Crystal & Space group & Case & Functional & Lowest optical phonon frequency at Γ (imaginary shown as negative) [cm-1] \\
\hline
rhombohedral HgSc4As4Se & R3m & uniaxially strained by +3% along [11-20], zero transverse strain & DFT (PBEsol) & 15.11 \\